[r2SCAN molecular dynamics] bare monoclinic HfO2(-111) slab, one impact of a neutral 25 eV Cl atom, incident at 90° to the surface plane, undeflected path 0.80 Å from O and 1.59 Å from Hf, respectively 1.2 and 1.2 Å beneath the highest host atom, depth positive below that atom, target temperature 0 K (remark: one trajectory, not a mean): instantaneous depth of the bombarding particle 0.8 fs into the trajectory = -2.91 Å, instantaneous depth of the bombarding particle 6.1 fs into the trajectory = -2.28 Å, instantaneous depth of the bombarding particle 11.5 fs into the trajectory = -1.65 Å, instantaneous depth of the bombarding particle 16.8 fs into the trajectory = -1.02 Å, instantaneous depth of the bombarding particle 22.3 fs into the trajectory = -0.39 Å, instantaneous depth of the bombarding particle 28.8 fs into the trajectory = 0.22 Å
[r2SCAN molecular dynamics] bare Pt(111) surface, one impact of a neutral 6.8 eV Xe atom, θ_i = 45° from the normal, impact parameters b_1 = 1.34 Å and b_2 = 1.03 Å (both top-layer Pt), T_s = 0 K, depth = 0 at the topmost host atom, negative above (remark: one trajectory, not a mean): instantaneous depth of the bombarding particle 133.1 fs into the trajectory = -1.75 Å, instantaneous depth of the bombarding particle 193.1 fs into the trajectory = -2.18 Å, instantaneous depth of the bombarding particle 250.3 fs into the trajectory = -3.00 Å, instantaneous depth of the bombarding particle 278.4 fs into the trajectory = -3.42 Å, instantaneous depth of the bombarding particle 335.1 fs into the trajectory = -4.25 Å
[r2SCAN molecular dynamics] single layer of MoS2, one impact of a neutral 5 eV H atom, incident along the normal, aimed at a point 0.1 Å from the highest Mo atom, on a line that passes 1.77 Å from S at the top and 1.80 Å from S at the top, slab at 0 K, depths below the host's highest atom, negative above it (remark: one trajectory, not a mean): instantaneous depth of the bombarding particle 12.3 fs into the trajectory = 0.13 Å, instantaneous depth of the bombarding particle 14.5 fs into the trajectory = -0.49 Å, instantaneous depth of the bombarding particle 16.6 fs into the trajectory = -1.10 Å, instantaneous depth of the bombarding particle 18.7 fs into the trajectory = -1.71 Å, instantaneous depth of the bombarding particle 20.8 fs into the trajectory = -2.32 Å, instantaneous depth of the bombarding particle 22.9 fs into the trajectory = -2.93 Å
[r2SCAN molecular dynamics] bare W(100) surface, one impact of a neutral 15 eV He atom, incident along the normal, on a line that passes 0.19 Å from W 1.5 Å below the top and 0.21 Å from W 4.7 Å below the top, slab at 0 K, depths below the host's highest atom, negative above it (remark: one trajectory, not a mean): instantaneous depth of the bombarding particle 14.7 fs into the trajectory = 0.41 Å, instantaneous depth of the bombarding particle 18.3 fs into the trajectory = -0.10 Å, instantaneous depth of the bombarding particle 23.8 fs into the trajectory = -1.23 Å, instantaneous depth of the bombarding particle 26.4 fs into the trajectory = -1.80 Å, instantaneous depth of the bombarding particle 28.9 fs into the trajectory = -2.38 Å, instantaneous depth of the bombarding particle 33.9 fs into the trajectory = -3.53 Å
[r2SCAN molecular dynamics] rearranged form of amorphous Si3N4 with NH2 and NH, one impact of a neutral 50 eV Ar atom, incident along the normal, on a line that passes 1.12 Å from N 4.2 Å below the top and 0.41 Å from Si 5.2 Å below the top, slab at 0 K, depths below the host's highest atom, negative above it (remark: one trajectory, not a mean; a learned potential made the glass): instantaneous depth of the bombarding particle 26.2 fs into the trajectory = 2.84 Å, instantaneous depth of the bombarding particle 31 fs into the trajectory = 3.48 Å, instantaneous depth of the bombarding particle 36.7 fs into the trajectory = 4.05 Å, instantaneous depth of the bombarding particle 59.3 fs into the trajectory = 4.55 Å, instantaneous depth of the bombarding particle 186.7 fs into the trajectory = 3.45 Å, instantaneous depth of the bombarding particle 312.6 fs into the trajectory = 1.26 Å
[r2SCAN molecular dynamics] free sheet of graphene, one impact of a neutral 35 eV Ar atom, normally incident on a substrate at 0 K, aimed 0.1 Å off the center of the widest hollow among the outermost atoms, along a line 1.32 and 1.36 Å from two top-layer carbon atoms, depths from the outermost substrate atom, negative on the vacuum side (remark: one trajectory, not a mean): instantaneous depth of the bombarding particle 62.7 fs into the trajectory = -1.13 Å, instantaneous depth of the bombarding particle 85.6 fs into the trajectory = -1.74 Å, instantaneous depth of the bombarding particle 108.9 fs into the trajectory = -2.37 Å
[r2SCAN molecular dynamics] clean MgO(100), one impact of a neutral 35 eV Ar atom, incident along the normal, on a line that passes 1.09 Å from O at the top and 1.11 Å from Mg at the top, slab at 0 K, depths below the host's highest atom, negative above it (remark: one trajectory, not a mean): instantaneous depth of the bombarding particle 0.7 fs into the trajectory = -3.91 Å, instantaneous depth of the bombarding particle 5.5 fs into the trajectory = -3.28 Å, instantaneous depth of the bombarding particle 10.4 fs into the trajectory = -2.65 Å, instantaneous depth of the bombarding particle 15.2 fs into the trajectory = -2.02 Å, instantaneous depth of the bombarding particle 20.3 fs into the trajectory = -1.39 Å, instantaneous depth of the bombarding particle 24.6 fs into the trajectory = -0.96 Å
[r2SCAN molecular dynamics] bare Cu(111) surface, one impact of a neutral 25 eV H atom, projectile launched perpendicular to the surface, aimed to miss one top-layer copper atom by 0.71 Å and another by 1.90 Å, 0 K target, depths taken from the highest host atom, negative above it (remark: the slab is thin for this impact; one trajectory, not a mean; leaves out the loss to the electrons, which may be larger): instantaneous depth of the bombarding particle 5.7 fs into the trajectory = 0.63 Å, instantaneous depth of the bombarding particle 6.6 fs into the trajectory = 1.06 Å, instantaneous depth of the bombarding particle 12 fs into the trajectory = 3.39 Å, instantaneous depth of the bombarding particle 16.8 fs into the trajectory = 5.80 Å, instantaneous depth of the bombarding particle 21.7 fs into the trajectory = 8.14 Å, instantaneous depth of the bombarding particle 23.5 fs into the trajectory = 8.72 Å
[r2SCAN molecular dynamics] bare (100) face of Si with tilted dimers in p(2×2) periodicity, one impact of a neutral 25 eV He atom, incident at 90° to the surface plane, undeflected path 1.79 and 0.84 Å from Si atoms at the top and 1.4 Å below it, respectively, target temperature 0 K, depth increasing inward from the highest host atom (remark: one trajectory, not a mean): instantaneous depth of the bombarding particle 453.6 fs into the trajectory = 1.96 Å
[r2SCAN molecular dynamics] amorphous SiO2 with 1.4 free OH per nm², one impact of a neutral 5 eV H atom, incident along the normal, on a line that passes 0.34 Å from O 0.6 Å below the top and 1.46 Å from Si 1.2 Å below the top, slab at 0 K, depths below the host's highest atom, negative above it (remark: one trajectory, not a mean; a learned potential made the glass): instantaneous depth of the bombarding particle 0.3 fs into the trajectory = -2.16 Å, instantaneous depth of the bombarding particle 2.3 fs into the trajectory = -1.53 Å, instantaneous depth of the bombarding particle 4.4 fs into the trajectory = -0.91 Å, instantaneous depth of the bombarding particle 6.7 fs into the trajectory = -0.28 Å, instantaneous depth of the bombarding particle 8.2 fs into the trajectory = 0.02 Å, instantaneous depth of the bombarding particle 9.9 fs into the trajectory = 0.01 Å
[r2SCAN molecular dynamics] bare Ru(0001) surface, one impact of a neutral 25 eV Ar atom, impact along the surface normal, target point offset 0.1 Å from the highest Ru, initial lateral distances 0.10 Å to top Ru and 1.48 Å to subsurface Ru (2.0 Å deep), substrate temperature 0 K, depths referenced to the highest host atom, positive inward (remark: one trajectory, not a mean): instantaneous depth of the bombarding particle 1.2 fs into the trajectory = -4.12 Å, instantaneous depth of the bombarding particle 7.1 fs into the trajectory = -3.47 Å, instantaneous depth of the bombarding particle 13 fs into the trajectory = -2.82 Å, instantaneous depth of the bombarding particle 19 fs into the trajectory = -2.17 Å, instantaneous depth of the bombarding particle 25.5 fs into the trajectory = -1.54 Å, instantaneous depth of the bombarding particle 28.4 fs into the trajectory = -1.39 Å
[r2SCAN molecular dynamics] bare (100) face of Ge with tilted dimers in p(2×2) periodicity, one impact of a neutral 25 eV Ar atom, incident along the normal, on a line that passes 0.78 Å from Ge 3.0 Å below the top and 1.28 Å from Ge 4.4 Å below the top, slab at 0 K, depths below the host's highest atom, negative above it (remark: one trajectory, not a mean): instantaneous depth of the bombarding particle 1.2 fs into the trajectory = -2.27 Å, instantaneous depth of the bombarding particle 7.1 fs into the trajectory = -1.62 Å, instantaneous depth of the bombarding particle 13 fs into the trajectory = -0.97 Å, instantaneous depth of the bombarding particle 19 fs into the trajectory = -0.32 Å, instantaneous depth of the bombarding particle 25 fs into the trajectory = 0.33 Å, instantaneous depth of the bombarding particle 31.5 fs into the trajectory = 0.97 Å